Calculated properties

rVV10 predicts that Pt₂S₂SeTe in Pm has an enthalpy of formation of -0.38 eV/atom.

DFT (PBEsol) gives Ti3Pt2PdIn2Al in Amm2 an enthalpy of formation of -0.68 eV/atom.

DFT (LDA) gives La₄SnSe₃ in I4/mmm (remark: doubtful: it includes the strain energy of another functional's geometry) an enthalpy of formation of -1.71 eV/atom.

DFT (r2SCAN) gives Ti₅MoN₆ in P3̄m1 an enthalpy of formation of -1.66 eV/atom.

MACE-MPA-0 (machine-learned potential) gives Mn₂FeCoNi₈ in Fmmm (remark: not the ground state) an enthalpy of formation of -0.03 eV/atom.

PET-OMat-S (machine-learned potential) gives BeMn₃Se₄ in R3m (remark: not the ground state) an enthalpy of formation of -0.43 eV/atom.

DFT (PBEsol) gives HgZnS₂ in P3m1 an enthalpy of formation of -0.45 eV/atom.

vdW-DF gives Ti₅Mo₄Al in P4/mmm (remark: doubtful: it includes the strain energy of another functional's geometry) an enthalpy of formation of -0.16 eV/atom.

optB88-vdW gives Rh4IrPtCu6 in Cm (remark: doubtful: it includes the strain energy of another functional's geometry) an enthalpy of formation of 0.07 eV/atom.

DFT (LDA) predicts that HfZrSn₂O₈ in Immm (remark: doubtful: it includes the strain energy of another functional's geometry) has an enthalpy of formation of -2.97 eV/atom.

vdW-DF-cx gives CaAuGe in P6₃/mmc (remark: doubtful: it includes the strain energy of another functional's geometry) an enthalpy of formation of -0.68 eV/atom.

WC gives Ca2SeTe in P4/mmm (remark: doubtful: it includes the strain energy of another functional's geometry) an enthalpy of formation of -1.83 eV/atom.

rev-vdW-DF2 predicts that Sn₅PbC₄Ge₂ in P1 (remark: doubtful: it includes the strain energy of another functional's geometry) has an enthalpy of formation of 0.75 eV/atom.

hybrid DFT (HSE06) gives MgZrZn2 in P4/mmm an enthalpy of formation of -0.19 eV/atom.

DFT (r2SCAN) gives Cd₅OTe₄ in I4̄m2 an enthalpy of formation of -0.60 eV/atom.

AM05 predicts that NbWAu₂ in Pmmm has an enthalpy of formation of 0.14 eV/atom.

OFR2 predicts that NiAs-type AuSn has an enthalpy of formation of -0.17 eV/atom. In the lab, it shows a formation enthalpy of -30.1 kJ/mol (NiAs type, 298 K).

PBEsol+D3 gives SrAuO₂ in C2/m an enthalpy of formation of -1.73 eV/atom.

r²SCAN+SOC gives Ta₂ZrMoC₄ in Pmmm (remark: doubtful: it includes the strain energy of another functional's geometry) an enthalpy of formation of -0.62 eV/atom.

hybrid DFT (HSE06) predicts that NbPtSi in P4/nmm has an enthalpy of formation of -0.78 eV/atom.

hybrid DFT (HSE06) gives HfSi in P63/mmc (remark: doubtful: it includes the strain energy of another functional's geometry) an enthalpy of formation of -0.19 eV/atom. As measured, HfSi (Pnma) has a formation enthalpy of -142 kJ/mol (298 K).

PET-OMat-S (machine-learned potential) gives Ac₂SeSBr₂ in P4̄m2 an enthalpy of formation of -2.16 eV/atom.

DFT (LDA) predicts that ReAlSn in P4/nmm (remark: doubtful: it includes the strain energy of another functional's geometry) has an enthalpy of formation of 0.03 eV/atom.

r²SCAN+SOC predicts that Au₄AgSn₃ in Pmm2 has an enthalpy of formation of -0.08 eV/atom.

GAM predicts that AlSbSiS in P3m1 (remark: doubtful: it includes the strain energy of another functional's geometry) has an enthalpy of formation of -0.03 eV/atom.

AM05 gives HfZnGa₂ in P4/mmm an enthalpy of formation of -0.45 eV/atom.

rev-vdW-DF2 gives WPt₃Zn₂ in P4/mmm an enthalpy of formation of -0.45 eV/atom.

vdW-DF2 gives Cd₂Hg₂Se₂STe in Pm an enthalpy of formation of -0.29 eV/atom.

DFT (r2SCAN) gives Hf₄PtCu in P4/mmm an enthalpy of formation of -0.46 eV/atom.

r²SCAN+SOC predicts that HfGaZn in Imma has an enthalpy of formation of -0.40 eV/atom.

optB88-vdW gives Ge₃S₅Se in Cm (remark: doubtful: it includes the strain energy of another functional's geometry) an enthalpy of formation of -0.30 eV/atom.

hybrid DFT (HSE06) gives InGa₅NPSb₄ in Pmm2 an enthalpy of formation of -0.17 eV/atom.